HISS run on interstitial O near the interface of amorphous SiO2 on amorphous InGaZnO4 (model 2), 6.3 Å into the amorphous InGaZnO4 from interface 2, bonded to 1 Ga + 1 In + 1 Zn at charge +2, bonded to 1 Ga + 1 In + 1 Zn at charge -2, Fermi level at the VBM of amorphous InGaZnO4, against O2 molecules (remark: one site in one model; the defect moves or rebonds away from this site; not converged with the cell's size; its depth differs with its charge; not checked against measurements) finished: E^f (q = -2) = 5.51 eV
rev-vdW-DF2 run on CH3CHCH adsorbed on Al-terminated Ni2Al3(10-11) (remark: this method missed its lab check) finished: reaction energy of formation from gaseous CH4 and gaseous H2 = 2.08 eV
DFT-HSE06 run on chlorine incorporated in place of oxygen in an amorphous Ga-Zn-O network (Ga-to-Zn ratio of 2 to 1), O site with bonds to Ga (1.83, 1.84 Å) and Zn (2.02 Å) before defect formation, εF at the CBM, μ = ½E(Cl2) and ½E(O2) (remark: a learned potential made the glass; not checked against measurements; one site in one model; includes a lasting rearrangement of the glass) finished: defect formation energy E^f[X^q] for q = +1 = 2.20 eV, defect formation energy E^f[X^q] for q = -1 = 2.51 eV
rev-vdW-DF2 run on dmap adsorbed on Al-terminated θ-CuAl2(001) precovered with 10.9 O per nm², 1.83 nm² cell, dmap: 1-dimethylamino-2-propoxide (remark: this method missed its lab check on clean surfaces; the surface itself rearranges; the layer has a lower arrangement that the search missed) finished: formation energy referenced to gas-phase CH4, H2O, NH3 and H2 = 1.59 eV